DFT results

At the LAK on r2SCAN geometries level, an O atom (bonded to 2 In and 1 Ga; 2.03 Å from the defect) at interstitial H (charge +1; as a hydroxyl; nearest metals Ga at 2.3 Å, Ga at 2.4 Å, In at 2.6 Å, Ga at 3.0 Å and Ga at 3.0 Å) in amorphous InGaZnO4 (cooled at 3 K/ps) (remark: such values missed their lab check; a learned potential made the glass) shows a ¹⁷O C_Q of 4.14 MHz.